With PBEsol, we obtain for double perovskite FeCrLa2O6 in R-3, rhombohedral (+1.5% uniaxial strain along [1-100]) a maximum local spin moment of 3.761 Bohr magnetons, a strain energy E_s of 0.851 meV/atom and a uniaxial stress (+ tensile, − compressive) of 3.017 GPa.
With PBE, we obtain for tetragonal V2GdLaO8 in I-4m2, tetragonal a maximum local spin moment of 6.845 Bohr magnetons.
Calculations on orthorhombic NiRb2As2 in Cmcm, orthorhombic with PBE yield a maximum local spin moment of 0.000 Bohr magnetons.
With PBE, we obtain for Mn3TeO6 in R-3 (remark: not the ground state) a maximum local spin moment of 4.461 Bohr magnetons.